Calculated properties

We ran MACE-MPA-0 (machine-learned potential) on RbSnSe2S [P-1] and found that its arithmetic mean of the Voigt and Reuss shear moduli is 5.25 GPa, its E_VRH is 14.06 GPa and its polycrystalline Poisson's ratio ν (Hill average) is 0.341.
When Cs2NbBr2I4 [#12] is calculated with PET-OMat-S (machine-learned potential), the arithmetic mean of the Voigt and Reuss shear moduli is 2.81 GPa, the E_VRH is 7.34 GPa, the polycrystalline Poisson's ratio ν (Hill average) is 0.305, the longitudinal wave speed c_L in a polycrystal is 1.541 km/s, the transverse sound velocity v_t of the polycrystalline aggregate is 0.817 km/s and the Θ_D (elastic) is 76.45 K.